First-principles data

Calculations on the initial uptake of methylsilane with no inhibitor on Si(110), with one H on each top Si atom versus amorphous SiO2 with 4.1 OH per nm² (precursor partial pressure 10 Pa) with transition-state theory on optB88-vdW//r2SCAN+rVV10 (no better than guessing on published processes) (remark: r2SCAN+rVV10 missed its lab check on sticking probabilities; first steps on ideal surfaces, not a film's selectivity; one patch of a glass that a learned potential made; the slab has a lower form; this approach missed its lab check on selectivity; uptake on H-terminated Si(110) may be too low) yield a log10 of the uptake rate on H-terminated Si(110) over that on SiO2 (400 °C) of -9.1, a log10 of the uptake rate on H-terminated Si(110) over that on SiO2 (500 °C) of -7.7 and a log10 of the uptake rate on H-terminated Si(110) over that on SiO2 (600 °C) of -6.6.